Calculated properties

Mo₉WGe₆ in C2 by vdW-DF-cx -> density of states within about 0.4 eV of the Fermi level 0.695 states/eV per atom
Co₂BaSi₂ in I4/mmm by SOGGA -> density of states within about 0.4 eV of the Fermi level 0.476 states/eV per atom
InZr₆Hf in P-6m2, neutral point defect Neᵢ, 24-atom host supercell by DFT (PBEsol) -> density of states within about 0.4 eV of the Fermi level 0.967 states/eV per atom
Ba5Au2Ga in Fmmm by AM05 -> density of states within about 0.4 eV of the Fermi level 1.038 states/eV per atom
Sr4PdZn3 in Pmm2, Ga substituting for Zn (site 3 of 3), 1 in 12 by HSE12s -> density of states within about 0.4 eV of the Fermi level 0.601 states/eV per atom
InAl3B4As8 in Cm, O substituting for As (site 7 of 8), 1 in 24 by DFT (PBEsol) (remark: doubtful: it relaxed to a cell whose proportions differ from the given one's by over 8%) -> density of states within about 0.4 eV of the Fermi level 0.127 states/eV per atom
YMg₅ in R32, neutral point defect V_Mg (next to 9 Mg and 3 Y), 24-atom host supercell by LAK -> density of states within about 0.4 eV of the Fermi level 0.624 states/eV per atom
Ag₂Au₄Pd₅ in P-1 by SG4 -> density of states within about 0.4 eV of the Fermi level 0.730 states/eV per atom
MoW₄Nb₂Ta in Pmmm, neutral point defect Mo_Ta, 32-atom host supercell by DFT (PBEsol) -> density of states within about 0.4 eV of the Fermi level 0.501 states/eV per atom
Y₄AsSe₃ in Pm-3m, neutral point defect V_As, 32-atom host supercell by DFT (PBEsol) -> density of states within about 0.4 eV of the Fermi level 0.477 states/eV per atom
CoLaMg₂Ba in P4/mmm, neutral point defect V_Mg, 30-atom host supercell by hybrid DFT (HSE06) -> density of states within about 0.4 eV of the Fermi level 0.555 states/eV per atom
PdKRb₂F₆ in I4/m, neutral point defect V_Rb, 30-atom host supercell by hybrid DFT (HSE06) -> density of states within about 0.4 eV of the Fermi level 0.286 states/eV per atom
NbTiSe in P4/nmm, point defect Br_Se, 1 out of 8 by GFN1-xTB (tight binding) -> density of states within about 0.4 eV of the Fermi level 2.571 states/eV per atom
Al₃Ga₂RuSc₃ in P-62m by DFT (r2SCAN) -> density of states within about 0.4 eV of the Fermi level 0.517 states/eV per atom, shear modulus (Hill average) 71.31 GPa, Young's modulus (Hill average) 174.8 GPa, elastic constant C11 185.5 GPa, elastic constant C12 56.60 GPa, elastic constant C13 70.44 GPa
Cu₅AgP in P4/mmm, neutral point defect V_Ag, 28-atom host supercell by HISS -> density of states within about 0.4 eV of the Fermi level 0.229 states/eV per atom
Mg2IrZn2 in C2/c by HSEsol -> density of states within about 0.4 eV of the Fermi level 0.279 states/eV per atom